According to BEEF-vdW, monoclinic Y2ZnSn (space group P2_1/m) has a near-Fermi-level density of states (DOS, window half-width ≈ 0.2 eV) of 1.055 states/eV per atom.
At the vdW-DF3-opt2 level, the (1 0 0) tetragonal LaRh2P2 surface (space group P4/nmm) (t_film = 10.4 Å) shows a near-Fermi-level density of states (DOS, window half-width ≈ 0.2 eV) of 0.439 states/eV per atom.
According to optB86b-vdW, the (1 0 0) tetragonal YNi4Sb2 surface (space group P4_2/mnm) (t_film = 7.4 Å) has a near-Fermi-level density of states (DOS, window half-width ≈ 0.2 eV) of 1.265 states/eV per atom.
According to LDA, the (0 1 0) orthorhombic Ru3NiAl6 surface (space group Amm2) (t_film = 8.6 Å) has a near-Fermi-level density of states (DOS, window half-width ≈ 0.2 eV) of 0.497 states/eV per atom.